- HfCu3S4 (space group P-43m): vdW-DF2 (remark: without LO-TO splitting) highest zone-center phonon frequency 347 cm⁻¹
- orthorhombic PbCa2Te3 (space group No. 71): HSE06 highest zone-centre vibration of the computed cell 188.9 cm⁻¹
- orthorhombic tridymite (SiO2) (space group No. 20), -1% uniaxial strain along [001]: PBEsol calculated band gap 5.6 eV [measured: unstrained SiO2 (amorphous, fused silica): band gap = 9.0 eV (298 K)]
- tetragonal CdGeAs2 (space group No. 115): r2SCAN density of states within about 0.2 eV of the Fermi level 0.122 states/eV per atom, shear modulus (Hill average) 26.14 GPa, Young's modulus (Hill average) 68.56 GPa, elastic constant C11 93.24 GPa, elastic constant C12 35.83 GPa, elastic constant C13 47.69 GPa [measured: CdGeAs2 (I-42d): shear modulus = 28 GPa, Young's modulus = 76.2 GPa]